Computed values

With r²SCAN, we obtain for MgZn2O3 (No. 44) a mode-averaged longitudinal polar-optical phonon energy of 74 meV.